RPBE gives Ar at the Σ17 (410)[001] symmetric tilt grain boundary in fcc Cu (one solute atom per 0.79 nm²) (remark: only its sign in r2SCAN was checked against measurements) a Rice-Wang strengthening energy per solute atom (positive = strengthening, negative = embrittling), solute in its most stable site on either fracture surface of -3.90 eV.
GGA-PBEsol gives Ir at the Σ9 symmetric tilt boundary with GB plane (114) and tilt axis [1-10] in bcc Mo (solute concentration at the boundary of 1 atom/0.84 nm²) (remark: only its sign in r2SCAN was checked against measurements) a Rice-Wang strengthening energy per solute atom (positive = strengthening, negative = embrittling), solute in its most stable site on either fracture surface of 0.29 eV.
GGA-PBEsol gives Zn impurity at the Σ7 (321)[-111] symmetric tilt grain boundary of face-centered cubic Rh (solute concentration at the boundary of 1 atom/0.81 nm²) (remark: only its sign in r2SCAN was checked against measurements) a Rice-Wang strengthening energy per solute atom (positive = strengthening, negative = embrittling), solute in its most stable site on either fracture surface of -0.91 eV.
GGA-PBEsol gives magnesium segregated at the Mo(110)∥TiN(001) coincidence interface (one solute atom per 0.84 nm², with TiN strained -1.9% and -4.1% to fit a 12:10 surface-cell match at 26.2° rotation) (remark: the same calculation in r2SCAN missed its lab check; an idealized interface, with no sites tried inside the TiN; the fracture surfaces are metastable) a Rice-Wang embrittlement energy per solute atom, signed negative for embrittlers and positive for cohesion enhancers, solute ending up on the Mo fracture surface of -1.38 eV.